Calculated properties

compound  system  functional  remark  result
hfac* → CF3C(O)CC(CF3)O* + H* on the Rh(100) surface  hfac: hexafluoroacetylacetonate  optB88-vdW//rev-vdW-DF2  the same calculation in rev-vdW-DF2 missed its lab check  activation barrier from the adsorbed reactant 0.68 eV
NH3* → NH2* + H* on Ru(0001) with 1.3 1,5-cyclooctadiene molecules per nm² preadsorbed  1.59 nm² cell, cod: 1,5-cyclooctadiene  r²SCAN+rVV10//rev-vdW-DF2  the same calculation in rev-vdW-DF2 missed its lab check on clean surfaces' barriers  activation barrier from the adsorbed reactant 1.29 eV; reverse activation barrier from the separately adsorbed products 1.59 eV